{"compound": "amorphous InGaZnO4 of low density (4.75 g/cm³)", "system": "O atom (neighbours Ga at 1.79 Å (which has 4 O), Ga at 1.85 Å (4 O), In at 2.08 Å (6 O)), defect-free, quenched sample 7, 1 eV broadening, energy scale calibrated to ZnO's measured peak", "method": "LAK with a full core hole on r2SCAN geometries", "remark": "not checked against measurements; a learned potential made the glass", "peak cross-section of the O K-edge absorption (1st of 4 peaks) [Mb]": 1.00, "peak cross-section of the O K-edge absorption (2nd of 4 peaks) [Mb]": 0.86, "peak cross-section of the O K-edge absorption (3rd of 4 peaks) [Mb]": 0.90, "peak cross-section of the O K-edge absorption (4th of 4 peaks) [Mb]": 0.48}